According to r2SCAN+rVV10 with independent particles and HSE06's gap, at long wavelengths, Au3Cs3Sb2 (space group R-3m, rhombohedral) (gap: HSE06, wavelength: 589, thickness: 500) has a static refractive index in the independent-particle approximation of 2.83 and an IPA birefringence Δn(0) in the static limit of 0.026.
According to DFT-r2SCAN, Al3NTi5 (space group P6_3/mcm, hexagonal) has an E_form of -0.70 eV/atom.
According to DD-r2SCANH with spin-orbit coupling, BBaBeF7 (space group P2_1, monoclinic) has a DD-r²SCANH direct–fundamental gap difference E_g,dir − E_g of 0.12 eV.
At the DFT-HSE06 level, BaPtTe (space group P213) shows a calculated electronic band gap of 0.78 eV.